Simulation summary

Crystal; Functional; Remark; Adsorption Gibbs free energy ΔG_ads(T, p) at T = 200 °C and p = 10 Pa, harmonic approximation [eV]; Adsorption Gibbs free energy ΔG_ads(T, p) at T = 300 °C and p = 10 Pa, harmonic approximation [eV]; Adsorption Gibbs free energy ΔG_ads(T, p) at T = 400 °C and p = 10 Pa, harmonic approximation [eV]
CH3C(CH2)NCCH2* on Si-terminated NiSi2(111); rev-vdW-DF2; this method missed its lab check on binding energies; -0.88; -0.56; -0.25